{"formula": "N2 adsorbed on Ru(10-11)", "xc": "detailed balance with unit sticking on rev-vdW-DF2", "remark": "this method missed its lab check on binding energies", "log10 of the desorption rate constant in s⁻¹ (200 °C)": 6.9, "log10 of the desorption rate constant in s⁻¹ (300 °C)": 8.6, "log10 of the desorption rate constant in s⁻¹ (400 °C)": 9.7}
{"formula": "non-crystalline SiO2 with 4.1 surface OH groups per square nanometer", "case": "reaction PH2(tBu) → C4H10P* + H* (by P-H scission, with the H going to the surface's O, opening one of the surface's Si-O bonds; PH2(tBu) = (tert-butyl)phosphine), 1.45 nm² cell, gas at 10 Pa", "xc": "transition-state theory on HSE06-D3(BJ)//r2SCAN+rVV10", "remark": "r2SCAN+rVV10 missed its lab check on sticking probabilities; a lower path may exist; one patch of a glass that a learned potential made; the slab has a lower form; with estimated vibrations", "Arrhenius activation energy of the reaction from the adsorbed state (250 °C) [eV]": 2.54, "log10 of the rate constant of the reaction from the adsorbed state in s⁻¹ (250 °C)": -13.3, "log10 of the reverse rate constant in s⁻¹ (250 °C)": 1.3, "log10 of the forward rate per site in s⁻¹, ignoring the reverse reaction (250 °C)": -17.3}
{"formula": "SiCl4 adsorbed on Si(100)-(2×1), with one F on each dimer atom", "case": "coverage 0.85 per nm², intact", "xc": "r2SCAN+rVV10", "net Bader charge on the adsorbate [e]": 0.04, "vacuum level shift on adsorption [eV]": -0.13}
{"formula": "a-InGaZnO4 obtained at a quenching rate of 3 K ps⁻¹", "case": "O atom (bonded to 2 In and 1 Zn at 1.91 to 2.09 Å), defect-free, quenched sample 7", "xc": "LAK on r2SCAN geometries", "remark": "such values missed their lab check; a learned potential made the glass", "quadrupole coupling C_Q of ¹⁷O [MHz]": 4.94}
{"formula": "amorphous Al2O3 with 7.2 OH per nm²", "case": "tricarbonyl(trimethylenemethane)ruthenium adsorbed on a full inhibitor layer of (dimethylamino)trimethylsilane (bound by SiMe3(NMe2) + H* → SiC3H9* + C2H7N; 2.7 per nm²), 1.11 nm² cell", "xc": "r2SCAN+rVV10", "remark": "one patch of a glass that a learned potential made; the slab has a lower form", "shortest distance from the molecule's O to the surface's H [Å]": 1.97, "height of the precursor's Ru above the undisturbed layer's top heavy atom [Å]": 1.2, "net Bader charge of the adsorbed molecule [e]": -0.01}
{"formula": "(CH3)3CNH2(a) → (CH3)3CNH(a) + H(a) on the Mo(110) facet", "xc": "RPBE//rev-vdW-DF2", "activation barrier from the adsorbed reactant [eV]": 0.92, "energy of the transition state relative to the gas-phase reactant [eV]": 0.56}
{"formula": "dimerized (100) face of Si0.5Ge0.5, each dimer carrying OH on its silicon atom and H on its germanium atom, with the OH groups zigzagging from side to side along the row", "case": "surface Ge atom (bonded to H, 2 Ge and Si, and to Mo of the adsorbate; 1.7 Å below the adsorbate-free surface's top heavy atom) beside reacted MoO2Cl2 (split into Cl2MoO (on Ge and H) and O (on Ge and Si)), coverage 0.82 per nm²", "xc": "r2SCAN+rVV10", "remark": "one random arrangement of the alloy; other products may be lower", "bond length Ge-H [Å]": 1.79, "shortest bond length Ge-Ge [Å]": 2.40, "longest bond length Ge-Ge [Å]": 2.42, "bond length Ge-Si [Å]": 2.45, "bond length Ge-Mo (to the adsorbate) [Å]": 2.63}
{"formula": "non-crystalline HfO2 with 6.7 surface OH groups per square nanometer", "case": "butylphosphonic acid adsorbed, 1.19 nm² cell", "xc": "HSE06-D3(BJ)//r2SCAN+rVV10", "remark": "not checked against measurements; one patch of a glass that a learned potential made", "molecular adsorption energy (negative if bound) [eV]": -2.32}
{"formula": "reaction CH3NC(CH3)O* + O* → CH3C(O)NCH2* + OH* on the Rh(111) surface", "xc": "optB88-vdW//rev-vdW-DF2", "remark": "the same calculation in rev-vdW-DF2 missed its lab check", "activation barrier from the separately adsorbed reactants [eV]": 1.50}
{"formula": "(010) surface of fluorinated β-Ga2O3, 11.6 F atoms/nm²", "case": "ligand transfer F* + AlCl(CH3)2 → Cl* + AlF(CH3)2, which hands Cl to a top Ga atom (originally bonded to 3 F and 2 O; already with 2 Cl in place of as many F), 1.37 nm² cell", "xc": "HSE06-D3(BJ)//r2SCAN+rVV10", "remark": "r2SCAN+rVV10 missed its lab check on barriers; a higher saddle may lie on the way; other bonds change too; the ligand ends on another atom; the surface is metastable, as it has a lower form", "overall barrier (largest rise from any state to a later one, desorption included) [eV]": 1.54}